{"formula": "β-trisilicon tetranitride", "case": "palladium interstitial migration, net charge 0", "xc": "r2SCAN meta-GGA", "migration barrier E_m in the [0 0 1] direction [eV]": 0.27}
{"formula": "quartz-type germanium(IV) oxide", "case": "Hᵢ–N_O complex", "xc": "PBE0", "E_bind ((N_O-Hᵢ)²⁺ from N_O¹⁺ + Hᵢ¹⁺, isolated defects minus complex) [eV]": -0.68, "E_bind ((N_O-Hᵢ)¹⁺ from N_O⁰ + Hᵢ¹⁺, isolated defects minus complex) [eV]": 0.68, "E_bind ((N_O-Hᵢ)⁰ from N_O¹⁻ + Hᵢ¹⁺, isolated defects minus complex) [eV]": 2.82}